Calculated properties

ZrAsF in Pc | r2SCAN+rVV10 | heat of formation: -2.34 eV atom⁻¹
ZrZnBi2 in P6mm | r2SCAN+rVV10 | heat of formation: 0.03 eV atom⁻¹